{"compound": "LaRuSi", "space_group": "P4/nmm", "system": "r2SCAN structure", "method": "PBEsol", "Fermi velocity averaged over the Fermi surface [×10⁵ m/s]": 3.84}
{"compound": "CdI2-type rhodium ditelluride", "system": "r2SCAN structure", "method": "LAK", "remark": "without dispersion, so weakly bound layers or chains may lie too far apart", "Fermi velocity averaged over the Fermi surface [×10⁵ m/s]": 7.18}
{"compound": "PdBaSi3", "space_group": "I4mm, tetragonal", "system": "r2SCAN structure", "method": "r²SCAN + SOC", "Fermi velocity averaged over the Fermi surface [×10⁵ m/s]": 7.84}
{"compound": "CuLuSb2", "space_group": "P4/nmm, tetragonal", "system": "r2SCAN structure", "method": "HSE06", "Fermi velocity averaged over the Fermi surface [×10⁵ m/s]": 11.3}
{"compound": "IrYGe", "space_group": "Pnma, orthorhombic", "system": "r2SCAN structure, axes b < a < c", "method": "r²SCAN + SOC", "Fermi velocity averaged over the Fermi surface [×10⁵ m/s]": 4.03}
{"compound": "RhZrP", "space_group": "Pnma, orthorhombic", "system": "r2SCAN structure, axes b < a < c", "method": "PBEsol", "Fermi velocity averaged over the Fermi surface [×10⁵ m/s]": 2.95}
{"compound": "beta-SnLi", "system": "r2SCAN structure", "method": "r2SCAN", "Fermi velocity averaged over the Fermi surface [×10⁵ m/s]": 9.51}
{"compound": "B2 GaRh", "space_group": "Pm-3m, cubic", "system": "r2SCAN structure", "method": "LAK", "Fermi velocity averaged over the Fermi surface [×10⁵ m/s]": 8.14}
{"compound": "Pd3NaH2", "space_group": "Cmmm, orthorhombic", "system": "r2SCAN structure, axes c < a < b", "method": "r²SCAN + SOC", "Fermi velocity averaged over the Fermi surface [×10⁵ m/s]": 6.30}
{"compound": "GaPtCa", "space_group": "Pnma, orthorhombic", "system": "r2SCAN structure, axes b < a < c", "method": "HSE06", "Fermi velocity averaged over the Fermi surface [×10⁵ m/s]": 6.58}
{"compound": "Chevrel-phase Mo6YS8", "system": "r2SCAN structure", "method": "PBEsol", "Fermi velocity averaged over the Fermi surface [×10⁵ m/s]": 2.09}
{"compound": "TiGeSb", "space_group": "P4/nmm, tetragonal", "system": "r2SCAN structure", "method": "PBEsol", "Fermi velocity averaged over the Fermi surface [×10⁵ m/s]": 5.34}